DFT (PBEsol) predicts that Nb3 P4 Ta1 (space group No. 5) (-3% (001) biaxial strain) has a calculated bandgap of 0.0 eV.
DFT (PBEsol) predicts that Al3 As4 Ga5 P4 (space group No. 160) (+1% (10-10) biaxial strain) has a hole effective mass mh* harmonically averaged over directions of 0.193 m0, an E_strain of 1.990 meV per atom and an average in-plane stress (tensile positive) of 1.551 GPa.
PW91 gives RbLuSe2 (space group R-3m) (+2.25% shear strain between [11-20] and [1-100]) a calculated lowest direct band-gap energy E_dir of 2.500 eV.
r2SCAN meta-GGA predicts that Pb5Se2Te3 (space group C2/m) (+1% biaxial strain in the (001) plane) has a hole effective mass mh* harmonically averaged over directions of 0.119 m0.